Calculated properties

| Compound | Space group | Method | Remark | Result |
|---|---|---|---|---|
| rhombohedral Y6HfN6F2 | No. 166 | r²SCAN+rVV10 | - | density 6.67 g/cm³; signed distance to the hull of all other phases (positive above) 32 meV per atom; atomisation energy per atom 6.64 eV atom⁻¹; density of states at the Fermi energy 0.17 per eV per atom |
| orthorhombic Ba7Rh2Bi | No. 36 | r²SCAN+rVV10 | the magnetic order is undecided | largest atomic magnetic moment 0.06 Bohr magnetons; μ_0M_s 0.01 T; abs(P(EF)) 11 % |
| Ga4O5F2 | C2/m | rev-vdW-DF2 | - | net magnetic moment μ 0.00 Bohr magnetons per atom |
| cubic Hf3Re3N | No. 227 | DFT-r2SCAN | - | net magnetic moment μ 0.00 Bohr magnetons per atom |